Computed values

## MgSc2Au4In intermetallic (R-3m), (11-20) surface plane, 11.7 Å film
r²SCAN+SOC results
D(E) averaged from about 0.2 eV below to about 0.2 eV above E_F: 0.489 states/eV per atom

## LaAuAs (P3m1), (11-20) surface, 11.0 Å film
HSE06 hybrid DFT results
D(E) averaged from about 0.2 eV below to about 0.2 eV above E_F: 0.186 states/eV per atom